rhombohedral Be5CdSe6 (space group R3) | full matrix elements in PBEsol, on HSE06's bands | μp (full-matrix-element calculation): 140 cm²/(V s)
rhombohedral CoFe4Ga2(01-18) surface (space group R-3m) | r2SCAN | surface energy σ: 1.86 J/m^2
cubic AlO6Sr2W (space group Fm-3m) | r2SCAN | magnetic moment: 0.10 μ_B/atom
tetragonal NSnTh(0 0 1) surface (space group P4/nmm) | r2SCAN+rVV10 | surface energy σ: 1.26 J/m^2
trigonal BBeCHf (space group P-3m1) | r2SCAN | shear modulus: 214 GPa | modulus of elasticity: 492 GPa
cubic BiCoTh (space group F-43m) | r2SCAN | r2SCAN-calculated ε_inf: 22.84
monoclinic B2O4Sr (space group P21/c) | r2SCAN | high-frequency dielectric constant: 2.90 | lowest zone-center optical phonon frequency: 88 cm^-1 | maximum zone-center phonon frequency with LO-TO splitting: 1221 cm^-1
monoclinic Bi2Mg2Na (space group C2/m), start: r²SCAN | G0W0 from r2SCAN | τe at 2 eV (G₀W₀): 23.0 fs | G0W0 electron inelastic mean free path at 2 eV: 11.8 nm | inelastic lifetime τ of 2 eV holes in the G0W0 approximation: 6.1 fs | hole IMFP at 2 eV (G0W0): 2.9 nm | G0W0 electron inelastic mean free path at 5 eV: 2.3 nm
InAl4Sb5 (space group I-4), (132) surface | r2SCAN+rVV10 | surface energy σ: 0.72 J/m^2
Er3AsSeS (space group Imm2) | r2SCAN+rVV10 | spectral width of the transparent region above the lowest plasmon frequency: 0.03 eV | photon-energy span of the hyperbolic band: 0.00 eV | C* (CIE L*C*h): 42 | L*: 47 | color coordinate a*: 42 | CIE b*: -2
rhombohedral Ag6As4Cd3S3Se9 (space group R3) | r2SCAN | density: 5.33 g/cm3 | E_compound − E_competing phases: 30 meV atom⁻¹ | E_coh: 2.82 eV per atom
triclinic Cu6GeLi2O12Ti3 (space group P-1) | r2SCAN+U | static relative permittivity: 16.3
zinc-blende AlP (space group F-43m), carriers: holes | PBEsol, with the gap widened to HSE06's | ε∞ (scissor-corrected to the HSE06 gap): 7.3 | ε_static (Eg widened to the HSE06 value): 9.5
trigonal C9Sc2TiZr6 (space group P-31m) | r2SCAN | bulk elastic modulus: 213 GPa
Zn3ZrTi2N6 (space group Cc) | r2SCANh | calculated direct gap Eg^dir: 3.35 eV | calculated band-gap energy (incl. SOC): 3.21 eV | density: 5.29 g/cm3 | E_compound − E_competing phases: 17 meV atom⁻¹
tetragonal PSi (space group I4/m) | r2SCAN | density: 2.31 g/cm3 | E_compound − E_competing phases: 28 meV atom⁻¹ | E_coh: 4.19 eV per atom; vs experimental value: PSi (Cmc21): density 2.4 g/cm³ (powder)
Ge4TeSe3 (space group R3m) | r2SCAN+rVV10 | shear modulus: 24 GPa | modulus of elasticity: 58 GPa
monoclinic AgAuO4Zn2(2 0 1) surface (space group C2/m) | r2SCAN | surface energy σ: 0.83 J/m^2
orthorhombic Co2Fe4Se5Te (space group Pmm2) | r2SCAN | magnetic moment: 0.00 μ_B/atom
orthorhombic GaLiO4Ti (space group Imma) | r2SCANh | ΔEf: -2.67 eV per atom
monoclinic O6PoTi2 (space group C2/m) | r2SCANh | ΔEf: -2.58 eV per atom
triclinic Cr8O21 (space group P-1) | r2SCAN+U | density: 3.08 g/cm3 | E_compound − E_competing phases: 38 meV atom⁻¹
rhombohedral B12Sc5Ta2(0001) surface (space group R-3m) | r2SCAN | surface energy σ: 1.15 J/m^2
rhombohedral IO6Si3 (space group R-3m) | r2SCAN+rVV10 | magnetic moment: 0.00 μ_B/atom
hexagonal Ag2Zr (space group P6/mmm) | r2SCAN | root mean square Fermi velocity: 5.43 10⁵ m/s | ħω_p,a: 4.72 eV | intraband plasma frequency for b-axis polarisation: 4.72 eV | unscreened plasma frequency along c: 5.99 eV
cubic Cl6Cs2MgSn (space group Fm-3m) | r2SCAN | shear modulus: 15 GPa | modulus of elasticity: 39 GPa
orthorhombic O4SiTi(3 3 1) surface (space group Cmmm) | r2SCAN | surface energy σ: 1.09 J/m^2
hexagonal Ge8Mg2Ni9 (space group P6/mmm) | r2SCAN | density: 7.61 g/cm3 | E_compound − E_competing phases: 36 meV atom⁻¹ | E_coh: 4.28 eV per atom | electronic DOS g(EF): 0.27 per eV per atom
Bi2PoO2 (space group I4/mmm) | r2SCAN | calculated band gap Eg: 0.00 eV
tetragonal Be2O4Si (space group I-42d), temperature: 1000 | Boltzmann equation in r2SCAN | directionally averaged lattice thermal conductivity κL at 1000 K from the r2SCAN phonon BTE: 18.67 W/m·K | smallest eigenvalue of the κL tensor at 1000 K (r2SCAN-BTE): 18.25 W/m·K | κL anisotropy (max/min) at 1000 K from the r²SCAN phonon BTE: 1.03 | mean relative phonon linewidth at 1000 K (BTE, r2SCAN): 2.03 % | off-diagonal fraction κOD/κL at 1000 K (BTE, r2SCAN): 7.93 %
rhombohedral Cu2InMoO4 (space group R-3m), temperature: 300 | Boltzmann equation in PET-OMat, on a structure that the potential relaxed and DFT didn't | direction-averaged lattice thermal conductivity at room temperature from the phonon BTE with a machine-learning interatomic potential: 20.54 W/m·K | phonon thermal conductivity in the direction of highest conductivity at room temperature from Boltzmann transport calculations with an ML potential: 26.08 W/m·K | phonon thermal conductivity κph in the direction where it is lowest, from the Boltzmann equation with an ML potential at room temperature: 17.77 W/m·K | max/min LTC anisotropy at room temperature (MLIP-BTE): 1.47 | Tr(κL)/3 of the isotope-pure crystal at room temperature from the phonon Boltzmann equation with an ML interatomic potential: 21.35 W/m·K | avg. phonon linewidth/frequency (300 K, BTE, ML potential): 0.99 %
tetragonal BiO2Zr2(1 0 2) surface (space group I4/mmm) | r2SCAN | surface energy σ: 1.05 J/m^2